Simulation summary

formula & case & functional & ²⁷Al nuclear quadrupole coupling constant (NQCC) [MHz] & Voronoi spin population of the atom [electrons] \\
\hline
AlN & N–Sc defect pair (N_{i}–Sc_{Al}), charge +1, spin 1, about Cs symmetry, nucleus: Al with 4 N at 1.83 to 1.86 Å, 1.83 Å from the atom with the most spin & PBEsol on HSE06 geometries & 10.4 & 0.033 \\
sapphire (Al2O3) & F–C defect pair (F_{O}–C_{Al}), charge +1, spin 1/2, about C1 symmetry, nucleus: Al with 6 O at 1.76 to 2.17 Å, 3.14 Å from the atom with the most spin & DD-PBE0 on HSE06 geometries & 7.57 & 0.006 \\